According to r2SCAN, an Al atom occupying a Ti lattice site in Pb2ZrTiO6 (space group R3m) has a minimum Al–O interatomic distance in charge state +1 of 1.90 Å and a displacement of Al from the lattice site in charge state +1 of 0.13 Å.

At the r2SCAN level, an Al atom occupying a Pb lattice site in orthorhombic PbZrO3 (Wyckoff letter h, multiplicity 4, 8-fold coordinated by O, mean bond length 2.73 Å) shows a minimum Al–O interatomic distance in charge state -1 of 1.78 Å and a displacement of Al from the lattice site in charge state -1 of 0.74 Å.